Relaxed structures from a DFT study of interstitial Li at the Lomer edge dislocation in Si (Fd-3m)

They can include metastable forms and reference structures, such as a clean host or a free molecule. Learned potentials proposed many of the starting structures, and made any amorphous part.

The defect in the dipole's cell (LiSi560, net moment 1 μB), relaxed in r2SCAN:
561
Lattice="19.118 -19.3038 -1.9265 19.1181 19.3038 1.9234 0 0 15.3992" pbc="T T T"
Si 19.201 -17.249 -0.002
Si 21.218 -15.866 -0.003
Si 17.395 -15.837 -0.002
Si 15.894 -11.677 -0.002
Si 19.63 -11.739 -0.002
Si 23.472 -11.735 -0.003
Si 12.126 -11.55 -0.001
Si 25.452 -10.372 -0.003
Si 10.192 -10.288 -0.001
Si 14.051 -10.289 -0.002
Si 17.785 -10.317 -0.002
Si 21.555 -10.347 -0.003
Si 8.275 -6.47 -0.001
Si 12.118 -6.469 -0.001
Si 15.83 -6.306 -0.002
Si 19.534 -6.195 -0.003
Si 23.395 -6.173 -0.004
Si 27.345 -6.048 -0.005
Si 31.275 -6.045 -0.004
Si 10.196 -5.236 -0.001
Si 6.492 -5.021 -0.001
Si 13.902 -5.02 -0.001
Si 17.584 -4.813 -0.002
Si 21.398 -4.806 -0.004
Si 25.289 -4.748 -0.011
Si 33.335 -4.746 -0.01
Si 29.311 -4.59 -0.023
Si 9.008 -1.243 -0.002
Si 11.391 -1.242 -0.001
Si 5.413 -0.765 -0.001
Si 14.984 -0.763 -0.002
Si 1.542 -0.709 -0.001
Si 18.85 -0.711 -0.002
Si 22.714 -0.675 -0.005
Si 35.906 -0.667 -0.006
Si 26.65 -0.545 -0.009
Si 31.964 -0.54 -0.009
Si 18.851 -18.591 1.924
Si 17.581 -14.483 1.924
Si 21.397 -14.496 1.923
Si 19.534 -13.106 1.923
Si 23.399 -13.137 1.922
Si 15.828 -12.99 1.924
Si 10.195 -9.008 1.924
Si 14.052 -9.006 1.924
Si 17.786 -8.982 1.923
Si 21.554 -8.956 1.922
Si 25.45 -8.938 1.922
Si 29.312 -8.931 1.922
Si 8.261 -7.745 1.924
Si 12.128 -7.744 1.924
Si 15.897 -7.619 1.923
Si 19.632 -7.562 1.922
Si 23.474 -7.572 1.922
Si 27.378 -7.49 1.922
Si 10.198 -3.991 1.924
Si 6.586 -3.72 1.924
Si 13.811 -3.718 1.924
Si 17.394 -3.458 1.923
Si 21.211 -3.439 1.922
Si 25.128 -3.367 1.922
Si 33.491 -3.364 1.923
Si 29.307 -3.164 1.922
Si 8.509 -2.476 1.923
Si 11.887 -2.476 1.924
Si 4.988 -2.098 1.925
Si 15.41 -2.096 1.923
Si 19.204 -2.053 1.923
Si 23.049 -2.022 1.923
Si 35.579 -2.018 1.922
Si 27.01 -1.914 1.922
Si 31.608 -1.911 1.922
Li 29.292 -0.337 1.917
Si 7.943 1.895 1.924
Si 12.451 1.896 1.924
Si 3.941 2.021 1.924
Si 16.446 2.025 1.924
Si 20.297 2.056 1.923
Si 24.085 2.106 1.923
Si 34.526 2.106 1.921
Si 27.611 2.499 1.922
Si 31.002 2.498 1.923
Si 10.198 3.11 1.924
Si 6.047 3.342 1.924
Si 14.345 3.344 1.924
Si 18.287 3.438 1.924
Si 22.102 3.466 1.924
Si 25.68 3.73 1.922
Si 32.932 3.731 1.922
Si 29.306 4.005 1.922
Si 8.259 7.48 1.923
Si 12.13 7.481 1.924
Si 16.033 7.571 1.924
Si 19.873 7.566 1.924
Si 23.608 7.625 1.923
Si 27.377 7.753 1.923
Si 10.195 8.923 1.923
Si 14.055 8.933 1.924
Si 17.95 8.958 1.924
Si 21.718 8.987 1.923
Si 25.451 9.013 1.923
Si 23.682 12.996 1.923
Si 16.112 13.134 1.923
Si 19.976 13.109 1.923
Si 18.112 14.497 1.922
Si 21.928 14.488 1.923
Si 19.2 -17.249 3.849
Si 21.218 -15.867 3.848
Si 17.393 -15.84 3.848
Si 15.895 -11.677 3.849
Si 19.63 -11.739 3.848
Si 23.472 -11.735 3.847
Si 12.126 -11.551 3.85
Si 25.452 -10.372 3.847
Si 10.192 -10.288 3.849
Si 14.051 -10.29 3.848
Si 17.785 -10.317 3.848
Si 21.555 -10.347 3.847
Si 8.275 -6.47 3.849
Si 12.118 -6.469 3.849
Si 15.831 -6.306 3.848
Si 19.534 -6.195 3.848
Si 23.395 -6.173 3.848
Si 27.346 -6.048 3.849
Si 31.275 -6.045 3.849
Si 10.196 -5.236 3.849
Si 6.492 -5.021 3.849
Si 13.902 -5.02 3.849
Si 17.584 -4.813 3.848
Si 21.398 -4.806 3.848
Si 9.008 -1.243 3.848
Si 11.39 -1.242 3.849
Si 5.413 -0.765 3.85
Si 14.984 -0.763 3.848
Si 1.542 -0.709 3.85
Si 18.85 -0.711 3.848
Si 22.714 -0.675 3.85
Si 35.906 -0.667 3.849
Si 7.549 0.545 3.849
Si 12.848 0.548 3.849
Si 3.606 0.668 3.849
Si 16.788 0.676 3.849
Si 20.654 0.716 3.849
Si 24.509 0.775 3.846
Si 34.105 0.775 3.844
Si 10.197 4.571 3.849
Si 6.173 4.739 3.849
Si 14.217 4.741 3.849
Si 18.106 4.807 3.849
Si 21.917 4.819 3.85
Si 25.601 5.029 3.849
Si 33.015 5.03 3.849
Si 29.308 5.249 3.848
Si 8.235 6.034 3.849
Si 12.157 6.036 3.849
Si 16.107 6.17 3.849
Si 19.967 6.2 3.849
Si 23.67 6.313 3.848
Si 27.384 6.478 3.848
Si 31.232 6.479 3.847
Si 17.952 10.348 3.849
Si 21.722 10.322 3.848
Si 25.455 10.297 3.848
Si 14.056 10.367 3.849
Si 16.034 11.734 3.849
Si 19.876 11.742 3.848
Si 23.611 11.683 3.848
Si 12.13 11.816 3.849
Si 22.12 15.844 3.848
Si 18.297 15.865 3.848
Si 20.311 17.252 3.848
Si 25.288 -4.748 3.855
Si 33.335 -4.747 3.855
Si 29.31 -4.59 3.867
Si 26.649 -0.545 3.854
Si 31.964 -0.539 3.854
Si 28.096 1.273 3.863
Si 30.512 1.274 3.863
Si 18.851 -18.593 5.773
Si 17.58 -14.484 5.773
Si 21.397 -14.496 5.773
Si 19.534 -13.107 5.772
Si 23.399 -13.137 5.772
Si 15.827 -12.992 5.773
Si 10.195 -9.008 5.774
Si 14.052 -9.006 5.773
Si 17.785 -8.982 5.773
Si 21.554 -8.957 5.772
Si 25.449 -8.938 5.772
Si 29.312 -8.93 5.773
Si 8.261 -7.745 5.774
Si 12.127 -7.744 5.774
Si 15.897 -7.619 5.773
Si 19.632 -7.562 5.773
Si 23.473 -7.572 5.773
Si 27.377 -7.489 5.775
Si 10.198 -3.99 5.774
Si 6.586 -3.72 5.774
Si 13.811 -3.718 5.773
Si 17.395 -3.457 5.772
Si 21.216 -3.436 5.772
Si 25.159 -3.342 5.772
Si 33.462 -3.34 5.773
Si 29.308 -3.11 5.777
Si 8.509 -2.476 5.773
Si 11.887 -2.476 5.774
Si 4.988 -2.098 5.774
Si 15.41 -2.096 5.773
Si 19.205 -2.053 5.773
Si 23.059 -2.024 5.774
Si 35.569 -2.02 5.773
Si 27.058 -1.898 5.776
Si 31.562 -1.897 5.775
Si 7.943 1.895 5.774
Si 12.451 1.896 5.774
Si 3.941 2.021 5.774
Si 16.446 2.025 5.774
Si 20.297 2.057 5.774
Si 24.088 2.101 5.776
Si 34.523 2.102 5.774
Si 27.617 2.494 5.799
Si 30.996 2.493 5.799
Si 10.198 3.11 5.774
Si 6.047 3.342 5.774
Si 14.345 3.344 5.774
Si 18.287 3.438 5.774
Si 22.105 3.463 5.774
Si 25.685 3.724 5.772
Si 32.927 3.725 5.772
Si 29.307 4.005 5.774
Si 8.259 7.481 5.774
Si 12.13 7.481 5.774
Si 16.033 7.571 5.774
Si 19.873 7.566 5.774
Si 23.608 7.625 5.773
Si 27.377 7.752 5.774
Si 10.195 8.924 5.774
Si 14.055 8.933 5.774
Si 17.95 8.958 5.774
Si 21.718 8.986 5.773
Si 25.452 9.012 5.773
Si 23.681 12.996 5.773
Si 16.112 13.134 5.775
Si 19.976 13.109 5.774
Si 18.112 14.497 5.774
Si 21.928 14.489 5.773
Si 19.2 -17.249 7.698
Si 21.218 -15.867 7.697
Si 17.392 -15.841 7.697
Si 15.894 -11.678 7.698
Si 19.63 -11.739 7.698
Si 23.472 -11.735 7.697
Si 12.126 -11.551 7.698
Si 25.452 -10.372 7.698
Si 10.192 -10.29 7.699
Si 14.051 -10.29 7.698
Si 17.785 -10.318 7.698
Si 21.555 -10.347 7.697
Si 8.275 -6.47 7.699
Si 12.119 -6.468 7.698
Si 15.831 -6.306 7.698
Si 19.535 -6.194 7.697
Si 23.398 -6.168 7.696
Si 27.348 -6.04 7.697
Si 31.272 -6.038 7.698
Si 10.196 -5.236 7.699
Si 6.491 -5.021 7.699
Si 13.902 -5.019 7.698
Si 17.584 -4.813 7.697
Si 21.399 -4.805 7.697
Si 25.291 -4.741 7.697
Si 33.333 -4.74 7.698
Si 29.31 -4.577 7.7
Si 9.008 -1.243 7.698
Si 11.39 -1.242 7.699
Si 5.414 -0.765 7.699
Si 14.984 -0.763 7.698
Si 1.542 -0.709 7.7
Si 18.849 -0.711 7.698
Si 22.714 -0.674 7.698
Si 35.905 -0.666 7.697
Si 26.651 -0.549 7.699
Si 31.963 -0.544 7.699
Si 7.549 0.545 7.699
Si 12.848 0.548 7.699
Si 3.606 0.668 7.699
Si 16.788 0.675 7.698
Si 20.654 0.715 7.698
Si 24.516 0.766 7.699
Si 34.098 0.767 7.697
Si 28.115 1.235 7.705
Si 30.497 1.237 7.706
Si 10.197 4.571 7.699
Si 6.173 4.739 7.699
Si 14.217 4.741 7.699
Si 18.106 4.807 7.699
Si 21.918 4.818 7.699
Si 25.601 5.026 7.699
Si 33.015 5.027 7.698
Si 29.309 5.246 7.702
Si 8.235 6.034 7.699
Si 12.157 6.037 7.699
Si 16.107 6.17 7.699
Si 19.967 6.199 7.699
Si 23.671 6.311 7.698
Si 27.384 6.475 7.698
Si 31.233 6.476 7.697
Si 17.952 10.349 7.699
Si 21.722 10.322 7.698
Si 25.455 10.297 7.698
Si 14.056 10.367 7.699
Si 16.034 11.734 7.7
Si 19.876 11.742 7.699
Si 23.611 11.683 7.698
Si 12.13 11.816 7.702
Si 22.119 15.844 7.698
Si 18.292 15.868 7.699
Si 20.309 17.251 7.698
Si 18.851 -18.593 9.622
Si 17.58 -14.484 9.622
Si 21.397 -14.496 9.622
Si 19.533 -13.107 9.622
Si 23.399 -13.137 9.622
Si 15.827 -12.991 9.623
Si 10.195 -9.008 9.623
Si 14.052 -9.005 9.623
Si 17.786 -8.982 9.622
Si 21.555 -8.955 9.621
Si 25.451 -8.936 9.622
Si 29.312 -8.928 9.622
Si 8.261 -7.745 9.624
Si 12.128 -7.744 9.623
Si 15.897 -7.619 9.623
Si 19.632 -7.561 9.622
Si 23.474 -7.569 9.621
Si 27.377 -7.486 9.622
Si 10.198 -3.99 9.623
Si 6.586 -3.72 9.624
Si 13.811 -3.718 9.623
Si 17.395 -3.457 9.622
Si 21.216 -3.436 9.622
Si 25.159 -3.343 9.621
Si 33.462 -3.341 9.622
Si 29.307 -3.11 9.622
Si 8.509 -2.476 9.623
Si 11.887 -2.476 9.624
Si 4.988 -2.098 9.624
Si 15.41 -2.096 9.623
Si 19.205 -2.053 9.623
Si 23.059 -2.024 9.622
Si 35.568 -2.021 9.621
Si 27.055 -1.899 9.622
Si 31.564 -1.897 9.622
Si 7.943 1.895 9.624
Si 12.451 1.896 9.624
Si 3.941 2.021 9.624
Si 16.445 2.025 9.623
Si 20.297 2.056 9.623
Si 24.09 2.101 9.623
Si 34.522 2.102 9.621
Si 27.614 2.482 9.621
Si 30.999 2.482 9.622
Si 10.198 3.109 9.624
Si 6.047 3.342 9.623
Si 14.345 3.343 9.624
Si 18.287 3.438 9.624
Si 22.106 3.461 9.624
Si 25.689 3.721 9.622
Si 32.924 3.723 9.622
Si 29.307 3.992 9.622
Si 8.259 7.481 9.624
Si 12.13 7.482 9.624
Si 16.033 7.571 9.624
Si 19.873 7.566 9.624
Si 23.608 7.625 9.622
Si 27.377 7.751 9.622
Si 10.195 8.924 9.624
Si 14.055 8.933 9.625
Si 17.95 8.958 9.624
Si 21.719 8.986 9.623
Si 25.452 9.012 9.623
Si 23.681 12.996 9.622
Si 16.108 13.138 9.623
Si 19.975 13.11 9.623
Si 18.11 14.498 9.623
Si 21.927 14.489 9.623
Si 19.2 -17.249 11.547
Si 21.218 -15.867 11.547
Si 17.393 -15.84 11.547
Si 15.894 -11.677 11.547
Si 19.63 -11.739 11.546
Si 23.472 -11.735 11.546
Si 12.126 -11.551 11.546
Si 25.452 -10.372 11.546
Si 10.192 -10.288 11.548
Si 14.051 -10.29 11.547
Si 17.785 -10.317 11.547
Si 21.555 -10.346 11.546
Si 8.275 -6.47 11.549
Si 12.118 -6.469 11.548
Si 15.831 -6.306 11.548
Si 19.535 -6.194 11.547
Si 23.398 -6.169 11.547
Si 27.348 -6.04 11.546
Si 31.272 -6.037 11.546
Si 10.196 -5.236 11.548
Si 6.491 -5.021 11.548
Si 13.902 -5.02 11.548
Si 17.584 -4.813 11.547
Si 21.399 -4.805 11.546
Si 25.29 -4.741 11.546
Si 33.333 -4.74 11.547
Si 29.31 -4.577 11.543
Si 9.008 -1.243 11.548
Si 11.39 -1.242 11.549
Si 5.414 -0.765 11.549
Si 14.984 -0.764 11.548
Si 1.542 -0.709 11.549
Si 18.849 -0.711 11.547
Si 22.714 -0.674 11.546
Si 35.905 -0.666 11.545
Si 26.651 -0.548 11.545
Si 31.963 -0.544 11.545
Si 7.549 0.545 11.549
Si 12.848 0.548 11.548
Si 3.606 0.668 11.549
Si 16.788 0.675 11.548
Si 20.654 0.715 11.547
Si 24.516 0.766 11.546
Si 34.098 0.767 11.545
Si 28.115 1.235 11.537
Si 30.497 1.237 11.538
Si 10.197 4.571 11.548
Si 6.173 4.739 11.548
Si 14.217 4.741 11.549
Si 18.106 4.807 11.548
Si 21.918 4.818 11.547
Si 25.601 5.026 11.545
Si 33.015 5.027 11.545
Si 29.309 5.246 11.541
Si 8.235 6.034 11.548
Si 12.157 6.036 11.549
Si 16.107 6.17 11.549
Si 19.967 6.199 11.548
Si 23.671 6.311 11.547
Si 27.384 6.475 11.547
Si 31.232 6.476 11.546
Si 21.721 10.322 11.547
Si 25.455 10.297 11.547
Si 14.055 10.369 11.549
Si 17.951 10.35 11.549
Si 16.032 11.736 11.549
Si 19.875 11.743 11.548
Si 23.611 11.684 11.547
Si 12.13 11.819 11.548
Si 22.119 15.845 11.548
Si 18.292 15.869 11.548
Si 20.309 17.251 11.548
Si 27.617 2.495 13.443
Si 30.996 2.494 13.445
Si 18.851 -18.591 13.472
Si 17.581 -14.483 13.471
Si 21.397 -14.496 13.472
Si 19.534 -13.106 13.471
Si 23.399 -13.137 13.471
Si 15.828 -12.99 13.472
Si 10.195 -9.008 13.473
Si 14.052 -9.006 13.472
Si 17.785 -8.982 13.472
Si 21.554 -8.957 13.471
Si 25.449 -8.938 13.471
Si 29.312 -8.93 13.471
Si 8.261 -7.745 13.473
Si 12.127 -7.744 13.473
Si 15.897 -7.619 13.473
Si 19.632 -7.562 13.471
Si 23.473 -7.572 13.47
Si 27.377 -7.489 13.468
Si 10.198 -3.991 13.473
Si 6.586 -3.72 13.473
Si 13.811 -3.718 13.473
Si 17.395 -3.458 13.472
Si 21.216 -3.436 13.471
Si 25.159 -3.342 13.47
Si 33.462 -3.34 13.471
Si 29.308 -3.11 13.466
Si 8.509 -2.476 13.473
Si 11.887 -2.476 13.474
Si 4.988 -2.098 13.474
Si 15.41 -2.096 13.473
Si 19.205 -2.053 13.472
Si 23.059 -2.024 13.47
Si 35.569 -2.02 13.469
Si 27.058 -1.898 13.469
Si 31.561 -1.897 13.468
Si 7.943 1.895 13.473
Si 12.451 1.896 13.473
Si 3.94 2.021 13.473
Si 16.446 2.025 13.473
Si 20.297 2.056 13.472
Si 24.088 2.1 13.469
Si 34.523 2.101 13.468
Si 10.198 3.11 13.473
Si 6.047 3.342 13.473
Si 14.345 3.344 13.474
Si 18.287 3.438 13.473
Si 22.105 3.463 13.473
Si 25.684 3.724 13.472
Si 32.928 3.726 13.471
Si 29.307 4.005 13.47
Si 8.259 7.481 13.473
Si 12.13 7.482 13.473
Si 16.033 7.571 13.473
Si 19.873 7.566 13.472
Si 23.608 7.625 13.471
Si 27.377 7.752 13.47
Si 10.195 8.924 13.472
Si 14.055 8.933 13.473
Si 17.95 8.959 13.473
Si 21.718 8.987 13.472
Si 25.452 9.012 13.472
Si 23.681 12.996 13.472
Si 16.108 13.138 13.474
Si 19.975 13.11 13.473
Si 18.11 14.498 13.473
Si 21.927 14.489 13.473
Si 7.549 0.545 15.398
Si 12.848 0.548 15.398
Si 3.606 0.668 15.399
Si 16.788 0.676 15.398
Si 20.654 0.716 15.397
Si 24.51 0.774 15.399
Si 34.104 0.774 15.397
Si 28.096 1.273 15.379
Si 30.513 1.274 15.381
Si 10.197 4.571 15.398
Si 6.173 4.739 15.398
Si 14.217 4.741 15.398
Si 18.106 4.807 15.398
Si 21.917 4.819 15.397
Si 25.601 5.029 15.395
Si 33.015 5.03 15.395
Si 29.309 5.25 15.396
Si 8.235 6.034 15.398
Si 12.157 6.036 15.398
Si 16.107 6.17 15.399
Si 19.967 6.2 15.398
Si 23.67 6.313 15.397
Si 27.384 6.478 15.396
Si 31.233 6.479 15.396
Si 17.953 10.349 15.398
Si 21.722 10.322 15.397
Si 25.455 10.297 15.397
Si 14.056 10.367 15.398
Si 16.034 11.734 15.397
Si 19.876 11.742 15.397
Si 23.611 11.683 15.397
Si 12.13 11.816 15.395
Si 22.119 15.844 15.398
Si 18.292 15.868 15.397
Si 20.309 17.251 15.397
